Computed values

monoclinic CrMg₅S₆ [C2/m] was studied in r2SCAN meta-GGA, where its largest sphere-integrated spin magnetic moment equals 3.44 μB.
triclinic MnO₅S [P-1] was studied in r²SCAN+U, where its largest sphere-integrated spin magnetic moment equals 3.04 μB.